DFT results

| Crystal | Symmetry | System | Functional | Result |
|---|---|---|---|---|
| Ba3AlO5 (barium aluminum oxide) | I4/mcm, tetragonal | Pb_{Al} center, 1 in 8 | HSE | electronic DOS in a window of about ±0.4 eV centered on the Fermi energy 0.547 states/eV per atom |
| Ta5Te4 (tantalum telluride) | I4/m, tetragonal | - | HSE | electronic DOS in a window of about ±0.4 eV centered on the Fermi energy 0.419 states/eV per atom |
| NbPt6In intermetallic | P4/mmm, tetragonal | C_{i}^0 center, 32-atom cell | r2SCAN+SOC | electronic DOS in a window of about ±0.4 eV centered on the Fermi energy 0.566 states/eV per atom |
| La3ZnIn2 | P-3m1 | - | GGA-PBEsol | C33 97.49 GPa; C44 18.08 GPa; polycrystalline Poisson's ratio ν (Hill average) 0.331; longitudinal acoustic velocity (polycrystalline average) 3.351 km s⁻¹; vt (polycrystal) 1.683 km s⁻¹; ΘD (elastic) 184.4 K |